Crystal; Space group; Theory; Electron DOS effective mass [m_0]; Effective density of states in the conduction band at 300 K [cm^-3]; Energy offset of the second conduction band from the first [eV]; Effective hole mass for density of states calculations [m_0]; Effective density of states in the valence band at 300 K [cm^-3]; Splitting of the top two valence bands [eV]
K8ThMo6O24; P-1; r²SCAN; 14; 1.4e+21; 0.00; 18; 2e+21; 0.00